Simulation summary

Q: What does RPBE//rev-vdW-DF2 give for the SiCl2I_ads → SiClI_ads + Cl_ads step on the Ru/Si-terminated surface of CsCl-type RuSi(110) (remark: not checked against measurements)?
A: The ΔE of reaction with adsorbates at infinite separation is 0.67 eV.

Task: estimate the r²SCAN+rVV10//rev-vdW-DF2 result for the surface reaction CH3C(O)NCH* + O* ⟶ CH3C(O)NC* + OH* on the Ru(10-15) slab (remark: not checked against measurements).
Answer: ΔE of reaction with adsorbates at infinite separation -0.16 eV

Task: estimate the PBE0-D3(BJ) on r²SCAN+rVV10 geometries result for the reaction Si-CH3 + HF → Si-F + CH4 of one molecule with one Si-CH3 bond in a-SiC:H with 42 at.% H (modeled as Si40C44H60) (at one 1.89 Å bond picked for a low product, with the attacked Si bonded to 4 C, and the leaving C to 3 H and 1 Si at angles of 104°, 109° and 122° to the bond) (remark: the same calculation in r2SCAN+rVV10 missed its lab check on reaction energies; the glass is a bond-switching model).
Answer: ΔEr (free gas + empty glass → reacted glass + free gaseous byproduct, < 0 if favorable) -1.68 eV

Q: What does optB88-vdW//rev-vdW-DF2 give for the decomposition of adsorbed cyclo[CH2CH2CH2CHCHCH] to adsorbed 1,3-cyclohexadiene and adsorbed H on Ni(111) (chd: 1,3-cyclohexadiene) (remark: not checked against measurements)?
A: The ΔE of reaction with adsorbates at infinite separation is -0.02 eV.

Q: What does rev-vdW-DF2 give for the reaction cyclo[CH(SiH)CHCHCHCH]* → cyclo[CH(Si)CHCHCHCH]* + H* on Si-terminated hexagonal MoSi2(10-11) (remark: not checked against measurements)?
A: The ΔE of reaction with adsorbates at infinite separation is -0.52 eV.

Task: estimate the RPBE//r²SCAN+rVV10 result for the ligand transfer F* + Hhfac → hfac* + HF, which hands hfac to the added Hf atom (originally bonded to 6 F) on HfF4(100) with one added HfF4 unit (1.52 nm² cell) (remark: not checked against measurements; the product has a lower form).
Answer: net reaction energy including product desorption, relative to the separated reactants 1.04 eV and product desorption energy -0.16 eV

Q: What does r²SCAN+rVV10 give for the reaction N-H* + Ge2H6 → N-GeH3* + GeH4 on amorphous Si3N4 with 4.3×10¹⁴ cm⁻² NH2 and 4.3×10¹⁴ cm⁻² NH (1.16 nm² cell) (remark: not checked against measurements; its edge-sharing tetrahedra may be unusually reactive; one patch of a glass that a learned potential made; the slab has a lower form)?
A: The energy change of reaction from isolated reactants to adsorbed products is -0.19 eV, the energy of the separated products relative to the separated reactants is 0.11 eV and the desorption energy of the gaseous by-product is 0.30 eV.

Q: What does r²SCAN+rVV10//rev-vdW-DF2 give for the dissociation of COH* into OH* and C* on Si-terminated RhSi(011) (MnP structure, lattice parameters b < a < c) (remark: not checked against measurements)?
A: The ΔE of reaction with adsorbates at infinite separation is -1.04 eV.

Task: estimate the r²SCAN+rVV10//rev-vdW-DF2 result for the surface reaction CH3N(CH2)CH3* + O* ⟶ CH3N(CH2)CH2* + OH* on the Mo(110) slab (remark: not checked against measurements).
Answer: ΔE of reaction with adsorbates at infinite separation 0.57 eV

Q: What does optB88-vdW//rev-vdW-DF2 give for *Al(Me-amd)I → *Al(Me-amd) + *I on RhAl(110) (Al/Rh termination) (Me-amd: N,N'-dimethylacetamidinate) (remark: this method puts whole depositions too far uphill; a pose with a barely broken bond is lower)?
A: The ΔE of reaction with adsorbates at infinite separation is -0.31 eV.

Q: What does RPBE//rev-vdW-DF2 give for the reaction Ni(CH3N(CH2)CH2CH(CH3)O)(dmap)* → Ni(dmap)* + CH3N(CH2)CH2CH(CH3)O* on Ni-terminated δ-Ni2Si(100) (axes b < a < c) (dmap: 1-dimethylamino-2-propoxide) (remark: this method puts whole depositions too far uphill)?
A: The ΔE of reaction with adsorbates at infinite separation is -1.38 eV.

Task: estimate the rev-vdW-DF2 result for the reaction BOC(CH3)(CHC(CH3)(O))* → acac* + B* on Ir(111) (acac: acetylacetonate) (remark: not checked against measurements).
Answer: ΔE of reaction with adsorbates at infinite separation 0.95 eV

Q: What does RPBE//rev-vdW-DF2 give for the reaction Ti(N(CH3)2)2(NH)Cl2* → Ti(N(CH3)2)2(NH)Cl* + Cl* on N/Ti-terminated TiN(100) (remark: this method puts whole depositions too far uphill)?
A: The ΔE of reaction with adsorbates at infinite separation is -0.28 eV.

Task: estimate the rev-vdW-DF2//r²SCAN+rVV10 result for the reaction O-H* + Ru(tmm)(CO)3 → O-Ru(CO)3(tmm·H)* (Ru(tmm)(CO)3 = tricarbonyl(trimethylenemethane)ruthenium) on Mo native oxide, modeled as a-MoO3 with 4.1 OH/nm² (1.46 nm² cell) (remark: not checked against measurements; one patch of a glass that a learned potential made).
Answer: energy change of reaction from isolated reactants to adsorbed products -1.12 eV

Task: estimate the optB88-vdW//rev-vdW-DF2 result for the dissociation step *CCHCHCCHC → *CCHCHC + *CHC on the (0001) facet of Co (remark: not checked against measurements).
Answer: ΔE of reaction with adsorbates at infinite separation 0.05 eV

Q: What does optB88-vdW//rev-vdW-DF2 give for the reaction cyclo[CH(SiH2)CHCHCHCH]* → cyclo[CH(SiH)CHCHCHCH]* + H* on Si-terminated C49-TiSi2(021) (axes a < c < b) (remark: not checked against measurements)?
A: The ΔE of reaction with adsorbates at infinite separation is -0.51 eV.